At the r²SCAN level, Zr₂Se (Pnnm) shows an avg. imaginary dielectric constant from band-to-band transitions (800–2500 nm) of 35.4, an average C_abs/V of a small sphere in water (λ = 700–1350 nm) of 4.9 μm² per μm³ and an average C_abs/V of a small sphere in water (λ = 400–700 nm) of 14.7 μm² per μm³.
At the PBEsol level, Li₂OsP₂ (P4/mbm) shows a net magnetic moment μ of 0.0 μB per atom.
According to HSE06, CuAlTe2 (I-42d) has a calculated Eg of 2.2 eV. As measured, it has a band gap of 2.06 eV (chalcopyrite, 300 K).
According to linear response in r2SCAN, IrPtP (F-43m) has a λep (r2SCAN) of 1.29.
According to r2SCAN, for the best-conducting or the mean polarisation, antiperovskite Ni₃GaC has a lowest plasmon energy (best-conducting or mean polarization) of 16.51 eV.
At the r²SCAN level, CuBe₂BS₄ (Pc) shows a formation energy from the elements of -0.8 eV per atom.
At the r2SCAN+rVV10 level, AgHgAuS₂ (C2/c) shows a calculated smallest direct gap of 1.19 eV.
According to DD-r2SCANH with spin-orbit coupling, 6H hexagonal perovskite Ba₃SrTa₂O₉ has a calculated Eg of 6.9 eV.
At the r2SCAN+rVV10 level, KH₂Cl₃ (P2₁) shows a net magnetic moment μ of 0.0 μB per atom.
According to r²SCAN, KCuIn₂S₄ (I-4) has a volume per atom of 25 A^3/atom.
At the r2SCAN+rVV10 level, Bi₂ZrS₅ (C2/m) shows a mass per unit volume of 5.12 g/cm^3 and a cohesive energy of the solid of 4.19 eV per atom.
At the r²SCAN level, Sm₃CuGeS₇ (P6₃) shows a volume per atom of 21 A^3/atom.
At the r²SCAN level, Eu₂Os₃B₅ (C2) shows a formation energy from the elements of -0.5 eV per atom.
According to BEEF-vdW, KSrMoN3 (Cc) has a formation energy from the elements of -0.7 eV per atom.
At the r²SCAN level, Sr₂BeGa₂Si (P-6m2) shows a net magnetic moment μ of 0.0 μB per atom.
At the r2SCAN+rVV10 level, MoP₂H (R-3m) shows a formation energy from the elements of -0.4 eV per atom.
At the r²SCAN level, Tl2CdThSe4 (P2/m) shows a net magnetic moment μ of 0.0 μB per atom.
At the r²SCAN level, Dy₂HgSn (Fm-3m) shows a mass per unit volume of 10.42 g/cm^3, a decomposition energy (negative if stable) of 103 meV/atom and a N(EF) of 0.81 per eV per atom.
At the r²SCAN level, cuprous bromide (CuBr) (P4/nmm) shows a dimensionless Fröhlich parameter α (electrons) of 2.02, a large electron polaron binding energy of 27.9 meV, a Fröhlich αh of 4.80, a large hole polaron binding energy of 69.3 meV, a ⟨ħω_LO⟩ of 13 meV and a high-frequency dielectric constant ε∞ used in the polaron model of 4.35.
At the vdW-DF3-opt2 level, CdHSI (Pmn2₁) shows a formation energy from the elements of -0.4 eV per atom.
At the PBEsol level, BaGe3 (P63/mmc) (wavelength: 633, thickness: 10) shows an average C_abs/V of a small sphere in water (λ = 700–1350 nm) of 3.4 μm² per μm³ and an avg. imaginary dielectric constant from band-to-band transitions (800–2500 nm) of 14.7.
According to HSE06, TlAsO₃ (Pma2) has a calculated smallest direct gap of 4.72 eV, a mass per unit volume of 5.70 g/cm^3 and a decomposition energy (negative if stable) of 81 meV/atom.
According to r2SCAN+rVV10, cadmium tetrahydroborate (Cd(BH₄)₂) (I4₁/acd) has a net magnetic moment μ of 0.0 μB per atom.
At the anisotropic Eliashberg theory in PBEsol level, Li3Be2GeSi (R3m) shows a superconducting transition temperature from anisotropic Eliashberg theory of 3.5 K.
According to r²SCAN, LiYPtGe (F-43m) has a mass per unit volume of 8.91 g/cm^3, a decomposition energy (negative if stable) of 197 meV/atom, a cohesive energy of the solid of 4.59 eV per atom and a N(EF) of 0.03 per eV per atom.
At the r2SCAN+rVV10 level, Na₃PaTe₄ (I-43m) shows a mass per unit volume of 5.58 g/cm^3, a decomposition energy (negative if stable) of 215 meV/atom and a cohesive energy of the solid of 3.44 eV per atom.
At the HSE06 level, Hg₂AlPSe₂ (Imm2) shows a volume per atom of 26 A^3/atom.
According to r²SCAN, LiPtH (P4/mmm) has a volume per atom of 10 A^3/atom.
At the r²SCAN level, SrAuSi (P6₃/mmc) shows a volume per atom of 25 A^3/atom.
According to HSE06, barium carbodiimide (BaCN₂) (Immm) has a calculated Eg of 4.4 eV.
At the PBEsol level, Cu3S2 (P-421m) (wavelength: 633, thickness: 200) shows a b* component in CIE L*a*b* color space of -8, a C* of 8, a flat-surface absorptance averaged over the solar spectrum of 66 %, a luminous transmittance in daylight (200 nm film) of 3 %, a spectral bandwidth of optical hyperbolicity of 0.00 eV and a reflectance contrast between polarisations at 633 nm of 2 points.
At the r²SCAN level, CaZr3As4 (Pm-3m) shows a volume per atom of 21 A^3/atom.